amorphous In-Zn mixed oxide with a molar In-to-Zn ratio of 1:5, Zn atom (bonded to 4 O; 3.96 Å from the defect) at an O vacancy (charge +2; the missing O was bonded to 3 In and 1 Zn; nearest metals In at 2.3 Å, In at 2.4 Å, In at 2.7 Å, Zn at 2.8 Å and Zn at 3.2 Å)
functional: r²SCAN
remark: not checked against measurements; a learned potential made the glass; without the cell's charged background, about 0.2 eV higher per unit of positive charge; with the core hole its sign may differ
Zn 1s BE shift (initial state only) vs. mean Zn BE of the defect-free film: 0.14 eV
initial-state ΔBE(Zn 1s) vs. the same atom without the defect: -0.04 eV

amorphous Ga-Zn mixed oxide with a molar Ga-to-Zn ratio of 1:5, Zn atom (bonded to 4 O; 3.97 Å from the defect) (the higher in shift of 2 such) at an O vacancy (charge 0; the missing O was bonded to 1 Ga and 3 Zn; nearest metals Zn at 1.4 Å, Zn at 1.8 Å, Zn at 1.9 Å, Ga at 3.0 Å and Zn at 3.4 Å)
functional: r²SCAN
remark: not checked against measurements; a learned potential made the glass; includes a lasting rearrangement of the glass; with the core hole its sign may differ
Zn 1s BE shift (initial state only) vs. mean Zn BE of the defect-free film: 0.38 eV
initial-state ΔBE(Zn 1s) vs. the same atom without the defect: 0.03 eV

amorphous In-Zn oxide (In:Zn = 1:3), Zn atom (neighbours O at 1.93, 1.99 and 1.99 Å; H at 1.66 Å; nearest metal Zn at 2.82 Å; 1.66 Å from the defect) at an O vacancy holding one H (charge -1; as H on metal; the missing O was bonded to 1 In and 3 Zn; nearest metals In at 1.5 Å, Zn at 1.8 Å, Zn at 1.9 Å, Zn at 2.2 Å and In at 3.3 Å)
functional: r²SCAN
remark: not checked against measurements; a learned potential made the glass; it may ionize in a larger cell; metals trap two of the electrons, and in HSE06 such forms are almost never as stable as charge +1; without the cell's charged background, about 0.2 eV higher per unit of positive charge; with the core hole its sign may differ
Zn 1s BE shift (initial state only) vs. mean Zn BE of the defect-free film: 0.52 eV
initial-state ΔBE(Zn 1s) vs. the same atom without the defect: 0.42 eV

amorphous Ga-Zn oxide (Ga:Zn = 1:1), Zn atom (neighbours O at 1.91, 1.98, 2.00 and 2.04 Å; nearest metal Ga at 3.11 Å; 2.27 Å from the defect) at interstitial H (charge +1; as a hydroxyl; nearest metals Zn at 2.3 Å, Ga at 2.3 Å, Zn at 2.4 Å, Ga at 2.6 Å and Ga at 2.6 Å)
functional: r²SCAN
remark: not checked against measurements; a learned potential made the glass; without the cell's charged background, about 0.2 eV higher per unit of positive charge; with the core hole its sign may differ
Zn 1s BE shift (initial state only) vs. mean Zn BE of the defect-free film: 0.09 eV
initial-state ΔBE(Zn 1s) vs. the same atom without the defect: 0.38 eV

amorphous Ga-Zn oxide (Ga:Zn = 1:2), Zn atom (bonded to 4 O; to 3 O without the defect; 3.23 Å from the defect) at interstitial H (charge -1; as a hydroxyl; nearest metals Zn at 2.4 Å, Zn at 2.5 Å, Zn at 2.6 Å, Zn at 2.6 Å and Ga at 3.2 Å)
functional: r²SCAN
remark: not checked against measurements; a learned potential made the glass; metals trap two of the electrons, and in HSE06 such forms are almost never as stable as charge +1; includes a lasting rearrangement of the glass; without the cell's charged background, about 0.2 eV higher per unit of positive charge; with the core hole its sign may differ
Zn 1s BE shift (initial state only) vs. mean Zn BE of the defect-free film: 0.20 eV
initial-state ΔBE(Zn 1s) vs. the same atom without the defect: -0.39 eV

amorphous In-Ga-Zn oxide (In:Ga:Zn = 1:1:2), Zn atom (bonded to 4 O; 3.31 Å from the defect) at an O vacancy (charge 0; the missing O was bonded to 1 Ga and 3 Zn; nearest metals Ga at 1.4 Å, Zn at 1.7 Å, Zn at 1.7 Å, Zn at 2.3 Å and Zn at 3.3 Å)
functional: r²SCAN
remark: not checked against measurements; a learned potential made the glass; with the core hole its sign may differ
Zn 1s BE shift (initial state only) vs. mean Zn BE of the defect-free film: 0.24 eV
initial-state ΔBE(Zn 1s) vs. the same atom without the defect: 0.10 eV

amorphous In-Ga-Zn oxide (In:Ga:Zn = 5:1:6), Zn atom (bonded to 3 O; 3.15 Å from the defect) at an O vacancy with one H 2.7 Å away (charge -1; as H on metal; the missing O was bonded to 1 In, 1 Ga and 1 Zn; the metals nearest to the vacant site are Ga at 1.6 Å, Zn at 1.7 Å, In at 2.3 Å, Zn at 3.2 Å and Zn at 3.7 Å)
functional: r²SCAN
remark: not checked against measurements; a learned potential made the glass; it may ionize in a larger cell; metals trap two of the electrons, and in HSE06 such forms are almost never as stable as charge +1; without the cell's charged background, about 0.2 eV higher per unit of positive charge; with the core hole its sign may differ
Zn 1s BE shift (initial state only) vs. mean Zn BE of the defect-free film: 0.54 eV
initial-state ΔBE(Zn 1s) vs. the same atom without the defect: -0.07 eV

amorphous In-Zn mixed oxide with a molar In-to-Zn ratio of 1:2, Zn atom (bonded to 4 O; 3.94 Å from the defect) at an O vacancy holding one H (charge +1; as H on metal; the missing O was bonded to 2 In and 2 Zn; nearest metals Zn at 1.9 Å, In at 2.0 Å, Zn at 2.3 Å, In at 2.4 Å and Zn at 3.3 Å)
functional: r²SCAN
remark: not checked against measurements; a learned potential made the glass; without the cell's charged background, about 0.2 eV higher per unit of positive charge; with the core hole its sign may differ
Zn 1s BE shift (initial state only) vs. mean Zn BE of the defect-free film: -0.39 eV
initial-state ΔBE(Zn 1s) vs. the same atom without the defect: -0.09 eV